According to HSE06, PbAl2S4 in P4/nbm has an average volume per atom of 23.2 Å³/atom.